Calculations on MgMo3C3 (Pm-3m) with r²SCAN yield a formation energy per atom of 0.2 eV per atom.
Calculations on LaGa$_3$Te$_6$ (#140) with r²SCAN+rVV10 yield a formation energy per atom of -0.7 eV per atom.
With r²SCAN, we obtain for WMo$_3$BC$_3$ (#187) a formation energy per atom of -0.1 eV per atom.
When SnO2 (rutile, P42/mnm) is measured, the formation enthalpy is -138.8 kcal/mol. Calculations on SnO$_2$ (#14) with r²SCAN+rVV10 yield a formation energy per atom of -1.9 eV per atom.
With r²SCAN+rVV10, we obtain for Ta$_7$Nb$_6$Te$_{26}$ (#40) a formation energy per atom of -0.5 eV per atom.
With r²SCAN, we obtain for Pt$_3$CuAg$_2$ (#164) a formation energy per atom of -0.1 eV per atom.
When NiSi (Pnma) is measured, the formation enthalpy is -20.6 kcal/mol, or -0.447 eV/atom (298 K). With r²SCAN, we obtain for NiSi (#63) a formation energy per atom of -0.2 eV per atom.
Calculations on tetragonal MgRb₂SiTe₂Se₂ (No. 113) with r²SCAN+rVV10 yield a formation energy per atom of -1.0 eV per atom.
With r²SCAN, we obtain for La6PaO12 (R-3) a formation energy per atom of -3.7 eV per atom.
With r²SCAN, we obtain for Ba$_6$Ti$_3$Te$_2$O$_{18}$ (#166) a formation energy per atom of -2.8 eV per atom.
Calculations on NaScZr$_2$N$_4$ (#166) with GGA-PBEsol yield a formation energy per atom of -1.6 eV per atom.
With GGA-PBEsol, we obtain for Au$_4$Ti$_{11}$N$_8$ (#166) a formation energy per atom of -1.5 eV per atom.